{"compound": "antiperovskite Li₃HSe", "method": "r2SCAN + spin-orbit coupling", "valence spin splitting [meV]": 0.00, "valence spin splitting coefficient α [eV Å]": 0.00, "conduction spin splitting [meV]": 0.00, "conduction spin splitting coefficient α [eV Å]": 0.00}